First-principles data

La$_2$TeI$_2$, two-dimensional crystal by DFT (LDA) → density of states within about 0.2 eV of the Fermi energy 0.480 states/eV per atom
SrHgPBr (Pmm2, no. 25) by DFT-PBE (remark: without LO-TO splitting) → highest optical phonon frequency at Γ 330 cm-1
MgCd$_2$ZnTe$_4$ (Cm, no. 8), shear strain of +4.5% between the [100] and [010] directions by DFT-r2SCAN → average nearest-neighbor distance 2.734 angstrom, d$_{min}$(Zn–first shell) 2.655 angstrom, first-shell Zn bond distance (max.) 2.714 angstrom
L10 CuNi, +3% [100] uniaxial strain by PET-MAD-S 1.6 (machine-learned potential) → lowest optical phonon frequency at Γ (imaginary shown as negative) 216.5 cm-1
CoFe (P-6m2), +2% uniaxial strain along [0001], other dimensions held by MEAM (force field) → E$_{strain}$ 5.347 meV atom⁻¹, stress along the uniaxial loading direction (positive for tension) 7.295 GPa
Mg$_5$ZnO$_6$ (P$\bar{3}$m1, no. 164) by DFT (LDA) → lattice constant a 2.953 angstrom, unit-cell parameter c 14.44 angstrom, density ρ 4.310 g/cm3, average nearest-neighbor distance 2.082 angstrom
ordered Sn$_{0.4}$Si$_{0.6}$ (C2/m, no. 12), with the lattice vectors of Ge$_2$Si$_3$ by DFT-PBE → density of states within about 0.2 eV of the Fermi energy 0.085 states/eV per atom
Ti2NbCN2 (P3m1) by SCAN → density of states within about 0.2 eV of the Fermi energy 0.379 states/eV per atom
ScCu$_2$GaO$_4$ (P$\bar{3}$m1, no. 164), biaxially strained by +1.5% in the (0001) plane by MACE-MPA-0 (machine-learned potential) (remark: without LO-TO splitting) → highest optical phonon frequency at Γ 677 cm-1
ordered Ba$_{0.75}$Ca$_{0.25}$ (Pm$\bar{3}$m, no. 221) by PET-OMAD-S (machine-learned potential) → ΔH$_f$ 0.01 eV atom⁻¹
ZrTa$_4$C$_5$ (R$\bar{3}$m, no. 166), biaxially strained by +1.5% in the (0001) plane by DFT-PBEsol → mean atomic volume 11.5 Å³/atom
rutile TiO$_2$, +3% [110] uniaxial strain by DFT-PBEsol (remark: without LO-TO splitting) → highest optical phonon frequency at Γ 770 cm-1 [expt.: unstrained TiO2 (rutile, P42/mnm): highest zone-centre phonon 826 cm⁻¹ (single crystal, B2g mode)]